Calculations on chromium dinitride [No. 187] with r²SCAN yield a formation energy of -0.33 eV per atom.
With r²SCAN, we obtain for MnCr2S4 [C2/m] a formation energy of -1.08 eV per atom.
With r²SCAN, we obtain for LuY3O6 [C2] a formation energy of -3.87 eV per atom.
With r²SCAN, we obtain for La₃O₉Re₂ [No. 2] a formation energy of -2.90 eV per atom.
Calculations on Ag2HgGeS4 [I-42m] with r²SCAN yield a formation energy of -0.29 eV per atom.
With r²SCAN, we obtain for Cu₂GeHgS₃Te [No. 8] a formation energy of -0.29 eV per atom.
With r²SCAN, we obtain for KLiO₅Si₂ [No. 4] a formation energy of -2.80 eV per atom.
Calculations on P-copper tungsten sulfide with r2SCAN+rVV10 yield a formation energy of -0.51 eV per atom.
Calculations on CdCON₂H₄Cl₂ [No. 2] with r2SCAN+rVV10 yield a formation energy of -0.82 eV per atom.
With r²SCAN, we obtain for Ca2BiScO6 [P21/c] a formation energy of -2.68 eV per atom.
With r²SCAN, we obtain for La₂S₅Sn [No. 55] a formation energy of -1.78 eV per atom.
With r²SCAN, we obtain for Al₂CuYb [No. 166] a formation energy of -0.43 eV per atom.
With r²SCAN, we obtain for Cu2MgSiSe3S [Cm] a formation energy of -0.69 eV per atom.
Calculations on AsCuIn₂Te₂ [No. 119] with r2SCAN+rVV10 yield a formation energy of -0.34 eV per atom.
With r²SCAN, we obtain for AgF₄LiO₄V₂ [No. 13] a formation energy of -2.56 eV per atom.
With r²SCAN, we obtain for AgB₂O₁₆S₄ [No. 2] a formation energy of -1.46 eV per atom.
Calculations on MoSe₄Te₂W₂ [No. 187] with r2SCAN+rVV10 yield a formation energy of -0.47 eV per atom.
Calculations on GdKS₂ [No. 166] with r2SCAN+rVV10 yield a formation energy of -2.16 eV per atom.
With r²SCAN, we obtain for Ca₂CuF₆ [No. 64] a formation energy of -3.45 eV per atom.
With r²SCAN, we obtain for As₂Ni₄Sc [No. 136] a formation energy of -0.61 eV per atom.
Calculations on Ba2Mg2B2TeO10 [Cmce] with r²SCAN yield a formation energy of -2.64 eV per atom.
With r2SCAN+rVV10, we obtain for HgSe₂Zn [No. 33] a formation energy of -0.52 eV per atom.
Calculations on BiKP₂S₆ [No. 4] with r²SCAN yield a formation energy of -0.63 eV per atom.
Calculations on S₅Ti [No. 63] with r2SCAN+rVV10 yield a formation energy of -0.67 eV per atom.